| crystal | case | functional | remark | result |
|---|---|---|---|---|
| antipolar orthorhombic (Pbca) HfO2 co-doped with 3.12 cat.% Sr and 3.12 cat.% Mo | stress-free, one quasi-random Hf30SrMoO64 cell | HSE06 on r2SCAN+rVV10 geometries | not checked against measurements | calculated energy band gap (counting any defect levels) 2.96 eV |
| Y-doped ferroelectric HfO2 (Pca21, 6.25% cation substitution, 1.56% of O sites vacant for charge compensation) with dopants filling adjacent (001) cation planes one after another | stress-free, Hf30Y2O63 cell, uniform polarization reversal with the polar and spacer layers swapping roles | HSE06 on r2SCAN+rVV10 geometries | another path to the same state is lower | calculated energy band gap (at the transition state) 5.22 eV |
| rock salt Zn0.67Mg0.33O with Hf on 4.17% of the cation sites and compensating vacancies on 4.17% of the cation sites | stress-free, one quasi-random Zn28Mg16Hf2O48 cell | DFT (r2SCAN) | the same calculation in HSE06 missed its lab check | calculated energy band gap (counting any defect levels) 2.52 eV |
| Be-substituted polar orthorhombic HfO2 with Be on 3.12% of cation sites and 1.56% of the O sites vacant to compensate it | clamped to the polar phase's (111) plane at +2% biaxial strain, in its own lowest orientation, one quasi-random Hf31BeO63 cell | HSE06 on r2SCAN+rVV10 geometries | not checked against measurements | calculated energy band gap (counting any defect levels) 5.69 eV |
| antipolar orthorhombic Pbca Hf0.5Zr0.5O2 with a titanium cation fraction of 12.5% | clamped to the polar phase's (111) plane at -2% biaxial strain, in its own lowest orientation, one quasi-random Hf14Zr14Ti4O64 cell | DFT-LDA | not checked against measurements | calculated energy band gap (counting any defect levels) 3.05 eV |
| orthorhombic Pca2₁ ZrO2 | (011) film at +2% biaxial strain, uniform polarization reversal with the polar and spacer layers swapping roles | HSE06 on r2SCAN+rVV10 geometries | - | calculated energy band gap (at the transition state) 5.83 eV |
| antipolar orthorhombic Pbca Hf0.5Zr0.5O2 with 1.56% uncompensated O vacancies on the O sites | clamped to the polar phase's (111) plane at +2% biaxial strain, in its own lowest orientation, one quasi-random Hf16Zr16O63 cell | DFT-LDA | not checked against measurements | calculated energy band gap (counting any defect levels) 1.38 eV |
| In-substituted polar orthorhombic HfO2 with In on 6.25% of cation sites and 1.56% of the O sites vacant to compensate it | (001) film at +2% biaxial strain, one quasi-random Hf30In2O63 cell, uniform polarization reversal with the polar and spacer layers swapping roles | HSE06 on r2SCAN+rVV10 geometries | - | calculated energy band gap (at the transition state) 4.82 eV |
| monoclinic (P21/c) ZrO2 with Se on 6.25% of the anion sites | stress-free, Zr32O60Se4 cell | HSE06 on r2SCAN+rVV10 geometries | not checked against measurements | calculated energy band gap (counting any defect levels) 2.72 eV |
| bilayer of α-In2Se3-type Al2Te3 (fourfold side up) on α-In2Se3-type Al2Te3 (fourfold side down) in AbBcA BcAaB stacking | sites lettered from the bottom, anions in capitals | HSE06 on r2SCAN+rVV10 geometries | not checked against measurements | calculated energy band gap 1.36 eV |
| antipolar orthorhombic (Pbca) Hf0.5Zr0.5O2 with Mg on 6.25% of the cation sites and compensating vacancies on 3.12% of the O sites | clamped to the polar phase's (111) plane at 0% biaxial strain, in its own lowest orientation, one quasi-random Hf15Zr15Mg2O62 cell | HSE06 on r2SCAN+rVV10 geometries | not checked against measurements | calculated energy band gap (counting any defect levels) 5.37 eV |
| non-polar orthorhombic (Pbcn) ZrO2 with S on 6.25% of the anion sites | stress-free, Zr32O60S4 cell | HSE06 on r2SCAN+rVV10 geometries | not checked against measurements | calculated energy band gap (counting any defect levels) 4.24 eV |
| wurtzite AlN with Be on 4.17% of the cation sites and Ti on 4.17% of the cation sites | stress-free, one quasi-random Al44Be2Ti2N48 cell, lowest unconstrained path found for polarization reversal in 48 formula units | HSE06 on r2SCAN+rVV10 geometries | - | calculated energy band gap (at the transition state) 3.95 eV |
| non-polar orthorhombic HfO2 (space group Pbcn) co-doped with 3.12 cat.% Sc and 3.12 cat.% P | stress-free, one quasi-random Hf30ScPO64 cell | DFT (PBEsol) | not checked against measurements | calculated energy band gap (counting any defect levels) 4.46 eV |
| wz-GaN:Zn,W with 25% Zn and 8.33% W as percentages of all cation sites | stress-free, one quasi-random Ga32Zn12W4N48 cell, uniform polarization reversal through the layered hexagonal structure | HSE06 on r2SCAN+rVV10 geometries | an electronic state is unsure; a structure has almost no gap, so the k-mesh may be too coarse | calculated energy band gap (at the transition state) 0.41 eV |
| wz-GaN:Zn,W with 12.5% Zn and 4.17% W as percentages of all cation sites | stress-free, one quasi-random Ga40Zn6W2N48 cell, lowest unconstrained path found for polarization reversal in 48 formula units | HSE06 on r2SCAN+rVV10 geometries | - | calculated energy band gap (at the transition state) 2.19 eV |
| wurtzite AlN with Be on 16.7% of the cation sites and Ge on 16.7% of the cation sites | stress-free, one quasi-random Al32Be8Ge8N48 cell, uniform polarization reversal through the layered hexagonal structure | HSE06 on r2SCAN+rVV10 geometries | - | calculated energy band gap (at the transition state) 3.07 eV |
| wz-AlN:Li,P with 8.33% Li and 8.33% P as percentages of all cation sites | stress-free, one quasi-random Al40Li4P4N48 cell, uniform polarization reversal through the layered hexagonal structure | HSE06 on r2SCAN+rVV10 geometries | - | calculated energy band gap (at the transition state) 2.89 eV |
| Se-substituted polar orthorhombic Hf0.5Zr0.5O2 (Pca2_1) with Se on 1.56% of the anion sites | stress-free, one quasi-random Hf16Zr16O63Se cell, uniform polarization reversal with the polar and spacer layers swapping roles | HSE06 on r2SCAN+rVV10 geometries | another path to the same state is lower | calculated energy band gap (at the transition state) 4.78 eV |
| antipolar orthorhombic Pbca ZrO2 with a cerium cation fraction of 12.5% | clamped to the polar phase's (001) plane at +2% biaxial strain, in its own lowest orientation, one quasi-random Zr28Ce4O64 cell | HSE06 on r2SCAN+rVV10 geometries | not checked against measurements | calculated energy band gap (counting any defect levels) 3.86 eV |
| monoclinic HfO2, space group P21/c, with Ba on 6.25% and Mo on 6.25% of cation sites | stress-free, one quasi-random Hf28Ba2Mo2O64 cell | r2SCAN+rVV10 | not checked against measurements | calculated energy band gap (counting any defect levels) 2.14 eV |
| Al0.75Sc0.25N, layered hexagonal, buckling suppressed by constraint, Zr dopant on 6.25% and compensating V_cation on 2.08% of cation sites | clamped to the wurtzite phase's (0001) plane at -3% biaxial strain, one quasi-random Al32Sc12Zr3N48 cell | HSE06 on r2SCAN+rVV10 geometries | this method missed its lab check | calculated energy band gap (counting any defect levels) 2.88 eV |
| antipolar orthorhombic (Pbca) HfO2 with Sn on 6.25% of the cation sites | clamped to the polar phase's (001) plane at 0% biaxial strain, in its own lowest orientation, one quasi-random Hf30Sn2O64 cell | HSE06 on r2SCAN+rVV10 geometries | not checked against measurements | calculated energy band gap (counting any defect levels) 5.66 eV |
| perovskite (BaTiO3)_8 cell with La occupying 1 and Na occupying 1 of the Ba positions | lowest arrangement found, stress-free, space group Cm | DD-PBE0 on r2SCAN+rVV10 geometries | not checked against measurements | calculated energy band gap 3.68 eV |
| B1-phase Al0.75Sc0.25N with Mg occupying 8.33% and Ti occupying 8.33% of cation sites | stress-free, one quasi-random Al28Sc12Ti4Mg4N48 cell | DFT (PBEsol) | the same calculation in HSE06 missed its lab check | calculated energy band gap (counting any defect levels) 0.76 eV |
| zb-GaN:Li,Ti with Li on 4.17% and Ti on 8.33% of cation sites | stress-free, one quasi-random Ga42Ti4Li2N48 cell | r2SCAN+rVV10 | the same calculation in HSE06 missed its lab check | calculated energy band gap (counting any defect levels) 1.61 eV |
| perovskite-type KNbO3 | (110) film at -2% biaxial strain, space group Amm2 | G0W0@PBEsol on r2SCAN+rVV10 geometries | not checked against measurements | calculated energy band gap 3.59 eV |
| 6.25 cat.% La-doped tetragonal Hf0.5Zr0.5O2 (P42/nmc) with 1.56% compensating plus 3.12% uncompensated vacancies on the O sites | stress-free, one quasi-random Hf15Zr15La2O61 cell | HSE06 on r2SCAN+rVV10 geometries | not checked against measurements; the tetragonal cell is distorted, and is tetragonal only on average | calculated energy band gap (counting any defect levels) 2.06 eV |
| bilayer of PtSSe (Se-Pt-S from the bottom) on PtSSe (S-Pt-Se from the bottom) in AbC AcB stacking | sites lettered from the bottom, anions in capitals | optB86b-vdW | not checked against measurements | calculated energy band gap 0.95 eV |
| antipolar orthorhombic (Pbca) HfO2 co-doped with 6.25 cat.% Sc and 3.12 cat.% Mo | stress-free, one quasi-random Hf29Sc2MoO64 cell | HSE06 on r2SCAN+rVV10 geometries | not checked against measurements | calculated energy band gap (counting any defect levels) 3.17 eV |
| monoclinic (P21/c) HfO2 with La on 6.25% of the cation sites and H on 3.12% of the anion sites | stress-free, one quasi-random Hf30La2O62H2 cell | HSE06 on r2SCAN+rVV10 geometries | not checked against measurements | calculated energy band gap (counting any defect levels) 5.75 eV |
| wz-GaN:Zn,W with 6.25% Zn and 2.08% W as percentages of all cation sites | stress-free, one quasi-random Ga44Zn3WN48 cell, uniform polarization reversal through the layered hexagonal structure | HSE06 on r2SCAN+rVV10 geometries | - | calculated energy band gap (at the transition state) 2.46 eV |